Simulation summary

With r²SCAN, we obtain for Ba$_{Rb}$ in tetragonal RbAuC$_{2}$ (No. 123) (1 of 8 replaced) a lattice parameter a of 4.438 Å, a c of 5.184 Å, a mean distance between the dopant and its 8 nearest neighbours of 3.063 Å and a change in average atomic volume of -2.606 %. Calculations on tetragonal NbRh$_{2}$Cu (No. 123) with r²SCAN yield a lattice parameter a of 3.980 Å and a c of 3.544 Å.